1. cristobalite-type boron phosphate, uniaxial strain ε = -1.5% along [110]: DFT (PBE) strain energy 1.031 meV atom⁻¹, uniaxial stress (tension positive) -1.471 GPa